First-principles data

DFT-r2SCAN predicts that the (0 0 1) facet of orthorhombic Sn2CuSr in Cmcm (9.0 Å slab) has a surface energy γ of 0.72 J m⁻².
DFT-r2SCAN predicts that the (001) surface of Y5AsSb4 in I4/mmm (15.1 Å film) has a surface energy γ of 0.60 J m⁻².
vdW-DF3-opt1 predicts that the (1 1 0) facet of tetragonal Cu5Rh in P4/mmm (7.3 Å slab) (remark: doubtful: it includes the strain energy of another functional's geometry) has a surface energy γ of 2.01 J m⁻².
DFT (LDA) gives the (110) surface of TiAgAl2 in P4mm (4.2 Å film) (remark: doubtful: it includes the strain energy of another functional's geometry) a surface energy γ of 1.51 J m⁻².